DFT results

## 3C-CSi (space group F-43m), Si-site P adjacent to a Si monovacancy
HSE06 results
remark: P_Si–v_Si(+1) can rearrange into a lower defect; P_Si–v_Si can rearrange into a lower defect; shallow levels aren't counted
highest stable charge: 1 e

## wurtzite GaN, Ga-site Fe adjacent to Ga-site Si
HSE06 results
remark: shallow levels aren't counted
highest stable charge: 1 e
lowest stable charge: 0 e

## alpha-quartz SiO2 (space group P3221), N on O's site next to interstitial Cu
HSE06 results
remark: shallow levels aren't counted
highest stable charge: 2 e

## cubic Sc2O3 (space group Ia-3), O vacancy
HSE06 results
remark: shallow levels aren't counted
highest stable charge: 2 e
lowest stable charge: -1 e

## monoclinic ZrO2 (space group P21/c), F on O's site next to Ti on Zr's site
HSE06 results
remark: shallow levels aren't counted
highest stable charge: 1 e
lowest stable charge: -1 e

## m-HfO2, Hf-site Ba adjacent to Hf-site Ca
HSE06 results
remark: the host may rearrange around Ba_Hf–Ca_Hf(+1); a lower state of Ba_Hf–Ca_Hf(+1) may be missing; shallow levels aren't counted
highest stable charge: 1 e

## zircon-type HfO4Si, oxygen–silicon divacancy
HSE06 results
remark: v_O–v_Si(+2) can rearrange into a lower defect; the host may rearrange around v_O–v_Si(+2); v_O–v_Si can rearrange into a lower defect; shallow levels aren't counted
highest stable charge: 2 e

## c-Si, Pt at a substitutional site
HSE06 results
remark: shallow levels aren't counted
highest stable charge: 2 e
lowest stable charge: -1 e